Relaxed structures from a DFT study of the gas-phase ligand exchange Ti(C2H5)2F2 + Zn(C2H5)2 → Ti(C2H5)3F + Zn(C2H5)F

They can include metastable forms and fragments. Learned potentials proposed many of the starting structures.

A free molecule (4 C, 2 F, 10 H and 1 Ti atoms, singlet), relaxed in ωB97X-D3(BJ):
17
pbc="F F F"
Ti 0.14 -1.431 -0.292
C 0.397 -0.49 1.505
H 1.308 0.131 1.428
H 0.608 -1.29 2.24
C -0.836 0.329 1.898
H -1.009 1.163 1.199
H -1.749 -0.29 1.906
H -0.734 0.768 2.906
C -0.353 0.067 -1.594
H -1.363 0.424 -1.323
H -0.431 -0.41 -2.589
C 0.686 1.193 -1.587
H 0.719 1.709 -0.613
H 0.467 1.958 -2.35
H 1.7 0.812 -1.792
F -1.238 -2.529 -0.134
F 1.687 -2.115 -0.809

A free molecule (6 C, 1 F, 15 H and 1 Ti atoms, singlet), relaxed in ωB97X-D3(BJ):
23
pbc="F F F"
Ti 0.853 -0.177 -0.215
C -0.282 -0.809 1.382
H -0.289 -1.915 1.382
H 0.232 -0.491 2.308
C -1.701 -0.235 1.299
H -2.219 -0.561 0.38
H -1.696 0.868 1.295
H -2.331 -0.549 2.149
C 0.885 1.879 -0.157
H -0.119 2.225 -0.467
H 1.597 2.216 -0.935
C 1.27 2.418 1.224
H 1.342 3.519 1.239
H 0.531 2.133 1.991
H 2.249 2.028 1.552
C -0.124 -0.775 -1.924
H 0.534 -0.533 -2.78
H -1.025 -0.14 -2.02
C -0.48 -2.265 -1.895
H -1.18 -2.499 -1.076
H 0.416 -2.892 -1.748
H -0.957 -2.601 -2.832
F 2.497 -0.844 -0.154

The reactants' complex (8 C, 2 F, 20 H, 1 Ti and 1 Zn atoms, singlet), relaxed in ωB97X-D3(BJ):
32
pbc="F F F"
Ti 0.207 0.813 0.259
C 0.921 1.827 1.878
H 0.198 2.644 2.062
H 1.879 2.289 1.576
C 1.079 0.912 3.094
H 0.121 0.447 3.378
H 1.793 0.097 2.896
H 1.45 1.463 3.975
C -0.072 2.296 -1.117
H 0.114 1.874 -2.12
H 0.734 3.025 -0.911
C -1.46 2.931 -0.999
H -2.254 2.207 -1.239
H -1.578 3.79 -1.682
H -1.655 3.302 0.021
F -1.334 0.092 0.778
F 1.491 -0.306 -0.256
Zn -0.523 -2.188 -0.812
C -0.97 -1.031 -2.334
H -1.838 -1.493 -2.839
H -1.361 -0.059 -1.978
C 0.16 -0.806 -3.351
H 1.048 -0.346 -2.886
H 0.499 -1.757 -3.795
H -0.148 -0.154 -4.187
C -0.128 -3.409 0.661
H 0.597 -4.166 0.311
H -1.046 -3.973 0.906
C 0.41 -2.72 1.926
H 0.616 -3.436 2.741
H 1.353 -2.184 1.725
H -0.306 -1.981 2.323
